| formula | symmetry | case | functional | calculated minimum direct band gap [eV] |
|---|---|---|---|---|
| ordered PtS1.5Se0.5 | C2/m | isolated sheet, 1L | HSE06+D3 | 2.476 |